{"formula": "non-crystalline InGaZnO4", "case": "O atom (neighbours Ga at 1.85 Å (which has 5 O), In at 2.08 Å (4 O), In at 2.10 Å (6 O); 3.79 Å from the defect) at an O vacancy (charge 0; the missing O was bonded to 3 In and 1 Ga; nearest metals In at 1.9 Å, In at 2.0 Å, In at 2.5 Å, Ga at 2.5 Å and Ga at 2.9 Å)", "xc": "LAK on r2SCAN geometries", "remark": "such values missed their lab check; a learned potential made the glass; the sign means little, as η is near 1", "nuclear quadrupole coupling constant C_Q of ¹⁷O [MHz]": 2.73, "EFG tensor asymmetry": 0.97}